{"compound": "Ba2ScTaO6", "space_group": "P4/mmm", "method": "DFT (r2SCAN)", "average volume per atom [A^3/atom]": 14}
{"compound": "C24H18N6", "space_group": "P-1", "system": "at 1.5 GPa", "method": "r²SCAN+D3(BJ)", "remark": "without LO-TO splitting", "highest-frequency Γ mode without LO–TO splitting [1/cm]": 3293}
{"compound": "iridium diboride", "space_group": "Pmmn", "method": "RPA@PBEsol", "remark": "doubtful: it includes the strain energy of another functional's geometry", "heat of formation [eV per atom]": -0.1}
{"compound": "dicyanogen", "space_group": "Pbca", "system": "at 2 GPa", "method": "r²SCAN+D3(BJ)", "directional harmonic mean hole mass ⟨1/m_h*⟩⁻¹ [m0]": 2.381}
{"compound": "AuPSr", "space_group": "P6̄m2", "method": "DFT (PBEsol)", "N(E) within ~0.2 eV of E_F [states/eV per atom]": 0.217}
{"compound": "Cl₆LiTiTl₂", "space_group": "P3̄m1", "system": "using the K₂LiTiCl₆ cell parameters", "method": "hybrid DFT (HSE06)", "largest atomic spin magnetic moment [μB]": 0.860}
{"compound": "Hg₄S₃Se", "space_group": "P3m1", "method": "Stillinger-Weber (force field)", "G_H [GPa]": 22.69, "VRH Young's modulus [GPa]": 60.85, "C11 [GPa]": 96.06, "C12 [GPa]": 50.37, "C13 [GPa]": 45.43, "C33 [GPa]": 100.2}
{"compound": "tungsten(VI) oxide", "space_group": "Pbcn", "system": "(001) biaxial strain, ε_∥ = -3%, ε_⊥ = 0", "method": "hybrid DFT (HSE06)", "calculated bandgap [eV]": 3.1, "measured": "unstrained WO3 (P21/c): band gap 2.8 eV (approximate)"}
{"compound": "MgY2Ni4Si3", "space_group": "P-4m2", "method": "hybrid DFT (HSE06)", "calculated bandgap [eV]": 0.0}
{"compound": "CdMgSeTe", "space_group": "R3m", "method": "DFT (PBEsol)", "electron effective mass m* [m0]": 0.12}
{"compound": "InAl5PAs5", "space_group": "P3m1", "method": "SevenNet-0 (machine-learned potential)", "average volume per atom [A^3/atom]": 24}
{"compound": "Sr2HfTiO6", "space_group": "P4mm", "method": "DFT (PBEsol)", "remark": "doubtful", "electron effective mass m* [m0]": 0.65}